DFT results

| Crystal | Symmetry | System | Theory | Remark | Result |
|---|---|---|---|---|---|
| antipolar Pbca-Hf0.5Zr0.5O2 with 18.8% of the host cations replaced by europium and 4.69% of the oxygen sites left vacant to compensate | - | stress-free, one quasi-random Hf13Zr13Eu6O61 cell | r2SCAN+rVV10 | the antipolar phase is strongly distorted; a more distorted form of the stress-free antipolar phase is lower | effective coordination of Eu atoms 7.0; average bond length of Eu 2.345 Å; effective coordination of Hf atoms 6.5; average bond length of Hf 2.130 Å; effective coordination of Zr atoms 6.5; average bond length of Zr 2.141 Å |
| zirconium trialuminide | #139 | random distribution of interstitial nitrogen, D023 structure, 5.8 per 100 lattice sites, atoms at rest, averaged over directions | PBEsol + Kubo-Greenwood | not checked against measurements; the interstitials may not be on their most stable site | residual resistivity ρ0 90.0 micro-ohm cm; residual electrical resistivity normalized by defect concentration 16 μΩ cm per % of sites |